ReGaSi in P4/nmm
functional: r²SCAN
magnetic moment: 0.00 μ_B/atom

Ni4AuIn in F-43m
functional: PBE
magnetic moment: 0.00 μ_B/atom

triclinic NaMgSbO₄ in P1̄
functional: r²SCAN
magnetic moment: 0.00 μ_B/atom

orthorhombic Sr₂WO₅ in Pnma
functional: r²SCAN
magnetic moment: 0.00 μ_B/atom

ScNiSi3 in Cmmm
functional: r²SCAN
magnetic moment: 0.00 μ_B/atom

tetragonal BaSc₂Sn₂ in I4/mmm
functional: r²SCAN
magnetic moment: 0.00 μ_B/atom

Ca2NBr in R-3m
functional: r²SCAN
magnetic moment: 0.00 μ_B/atom

tetragonal KAcMo₂O₈ in I4̄
functional: r²SCAN
magnetic moment: 0.00 μ_B/atom

rhombohedral AcWN₃ in R3c
functional: r²SCAN
magnetic moment: 0.00 μ_B/atom

orthorhombic CsMoO₂F₃ in Imma
functional: r²SCAN
magnetic moment: 0.00 μ_B/atom

tetragonal cesium metaniobate (CsNbO₃) in I4/mmm
functional: r²SCAN+rVV10
magnetic moment: 0.00 μ_B/atom

alpha-ditantalum carbide
functional: r²SCAN
magnetic moment: 0.00 μ_B/atom

Ag2HfCl6 in P-31m
functional: rev-vdW-DF2
magnetic moment: 0.00 μ_B/atom

hexagonal CsYSe₂ in P6₃/mmc
functional: r²SCAN
magnetic moment: 0.00 μ_B/atom

Ba2Au in P63mc
functional: r²SCAN+rVV10
magnetic moment: 0.00 μ_B/atom

orthorhombic LiCrVO₄ in Imma
functional: r²SCAN+U
remark: the magnetic order is undecided
magnetic moment: 0.00 μ_B/atom

La2ZrSe5 in Pnma
functional: r²SCAN
magnetic moment: 0.00 μ_B/atom

CdHfO3 in R-3
functional: r²SCAN
magnetic moment: 0.00 μ_B/atom

δ-lithium aluminium oxide
functional: r²SCAN
magnetic moment: 0.00 μ_B/atom

tetragonal Pa₃In in I4/mmm
functional: r²SCAN+rVV10
magnetic moment: 0.00 μ_B/atom

tetragonal YSb₂O₄Cl in P4/mmm
functional: r²SCAN
magnetic moment: 0.00 μ_B/atom

BaInSnH in P3m1
functional: r²SCAN+rVV10
magnetic moment: 0.00 μ_B/atom

Cs2NaBiCl6 in Fm-3m
functional: r²SCAN+rVV10
magnetic moment: 0.00 μ_B/atom

triclinic Li₂SiTeO₆ in P1̄
functional: PBE
magnetic moment: 0.00 μ_B/atom

cubic CaPd₂In in Fm3̄m
functional: PBE
magnetic moment: 0.00 μ_B/atom

rhombohedral KLa₂H₂S₂ in R3̄m
functional: r²SCAN
magnetic moment: 0.00 μ_B/atom

Os4AlSi3 in I4/mmm
functional: r²SCAN
magnetic moment: 0.00 μ_B/atom

spinel MgSc₂Te₄
functional: r²SCAN+rVV10
magnetic moment: 0.00 μ_B/atom

tetragonal ScCo₂B₂C in I4/mmm
functional: r²SCAN
magnetic moment: 0.00 μ_B/atom

orthorhombic Li₂Ni₂O₃ in Pmmm
functional: r²SCAN
magnetic moment: 0.00 μ_B/atom

orthorhombic La₂CoGe in Pmmn
functional: r²SCAN
magnetic moment: 0.00 μ_B/atom

tetragonal Th₂Ni in I4/mcm
functional: PBE
magnetic moment: 0.00 μ_B/atom